Computed values

| Crystal | Symmetry | System | Theory | Remark | Result | experiment |
|---|---|---|---|---|---|---|
| TiPdIn | - | film with its surfaces parallel to the (10-10) planes, ~8 Å thick, outermost In replaced by Ga | r2SCAN | - | calculated band gap 0.00 eV | - |
| AgTl2I3 | R-3, No. 148 | - | HSE06 | - | calculated widest gap near the Fermi level 3.230 eV; calculated gap between filled and empty levels 3.230 eV | - |
| MgVI4 | P2/m, No. 10 | ultrathin sheet, 2L | HSE06+D3 | - | mean electron mass 0.35 m_e | - |
| pyrite-type lead(IV) oxide | Pa-3, No. 205 | - | PBEsol+D3(BJ) | doubtful: it includes the strain energy of another functional's geometry | energy of formation -0.88 eV/atom | PbO2 (rutile, P42/mnm): formation enthalpy -277 kJ/mol (298 K) |